Formula & Space group & System & Method & Remark & Workfunction [eV] \\
\hline
HfCuSi2 & P4/nmm & (100) surface, 5.5 Å film & PBEsol & - & 4.42 \\
(0 0 1)-oriented AgCu$_{3}$In surface & #2 & 6.1 Å thick & r²SCAN & - & 4.17 \\
(1 0 0)-oriented InAl$_{4}$Sb$_{5}$ surface & #82 & 4.9 Å thick & PBEsol & doubtful & 4.58 \\
(1 0 0)-oriented TaCo$_{2}$Al$_{5}$ surface & #139 & 3.9 Å thick & HSE03 & doubtful & 4.40 \\
(1 1 0)-oriented Y$_{3}$Te$_{2}$Se surface & #139 & 8.9 Å thick & r²SCAN & - & 2.59 \\
(11-20)-oriented Co$_{4}$ZnGa$_{3}$ surface & #166 & 10.0 Å thick & LDA & - & 5.08 \\
(0001)-oriented AgCu$_{8}$ surface & #148 & 6.3 Å thick & PBEsol & - & 4.90 \\
(1 0 1)-oriented Zr$_{5}$Ti$_{4}$Ir$_{4}$ surface & #87 & 4.0 Å thick & r²SCAN & - & 3.16 \\
(1 1 0)-oriented Ti$_{5}$Pt$_{4}$Pd surface & #123 & 7.9 Å thick & r2SCAN+D3(BJ)-ATM+SOC & - & 4.08 \\
(11-20)-oriented Hf$_{4}$C$_{3}$ surface & #166 & 4.9 Å thick & HSE06 & - & 3.30 \\
(0 0 1)-oriented CrCo surface & #51 & 4.3 Å thick & PBEsol & - & 4.63 \\
MgGa5 & C2/m & (110) surface, 3.7 Å film & LDA & - & 4.51 \\
(1 1 0)-oriented ZrNi$_{5}$Al$_{4}$ surface & #123 & 6.1 Å thick & HSE06 & - & 4.42 \\
(0 0 1)-oriented Nb$_{5}$Se$_{4}$ surface & #87 & 5.1 Å thick & MS0 & - & 3.78 \\
(11-20)-oriented LaZrNi$_{2}$Ge$_{2}$ surface & #164 & 8.3 Å thick & HISS & - & 3.94 \\
MoCoNi$_{2}$ & - & film, in (001) orientation,, film thickness ca. 8 Å, {0001} surface in the underlying hexagonal setting & PBEsol & - & 5.21 \\
(0 1 0)-oriented AgAuS$_{2}$ surface & #12 & 5.4 Å thick & HSE06 & - & 5.52 \\
Ir2Si & Pnma & (010) surface, 8.0 Å film & PBEsol & - & 5.15 \\
(10-10)-oriented LaAg$_{3}$Zn$_{2}$ surface & #194 & 7.9 Å thick & vdW-DF-C09 & doubtful: the cells may differ in a second way, such as a distortion that only some of them made, so their differences needn't come from the stated change & 3.82 \\
(0 1 0)-oriented Ge$_{3}$C surface & #44 & 11.8 Å thick & PBEsol & - & 4.72 \\
(1 1 0)-oriented ZrIr$_{2}$Zn surface & #225 & 8.9 Å thick & HSE12+SOC & - & 4.38 \\
(1 0 0)-oriented Ge$_{11}$C surface & #5 & 12.2 Å thick & MS0 & - & 4.44 \\
YCu2Si2 & - & (100) film, about 8 Å thick, with Ni for the outermost Cu & PBEsol & - & 4.26 \\
Mn2CoAl2B2 & Cmmm & (100) surface, 4.3 Å film & HSE12s & - & 4.32 \\
(0 0 1)-oriented YRuO$_{4}$ surface & #14 & 7.2 Å thick & optB88-vdW & - & 4.65 \\
(10-10)-oriented Sr$_{3}$RhIn$_{3}$Sn$_{2}$ surface & #189 & 6.7 Å thick & r2SCAN+SOC & - & 3.39 \\
(1 1 0)-oriented W$_{5}$Mo$_{3}$ surface & #123 & 6.7 Å thick & HSE12s & - & 4.87 \\
TiGe & Cmcm & (001) surface, 12.8 Å film & vdW-DF2 & - & 3.94 \\
(11-20)-oriented Sc$_{2}$PBi surface & #166 & 7.6 Å thick & r2SCAN+SOC & - & 4.04 \\
NdRu₂Ge₂ & I4/mmm, tetragonal & (100) slab, d_slab = 8.4 Å & PBEsol & - & 4.34 \\
Sc4PdZnGa2 & - & (11-20) film, about 9 Å thick ({110} on the underlying cubic axes), with Sn for the outermost Ga & vdW-DF3-opt1 & - & 4.29 \\
(11-20)-oriented PdNi$_{2}$InSb surface & #156 & 8.4 Å thick & r²SCAN & - & 4.65 \\